Computed values

SrY2Ni4Ga2 (C2/m, #12)
functional: MACE-MPA-0 (machine-learned potential)
ΔH_f: -0.49 eV/atom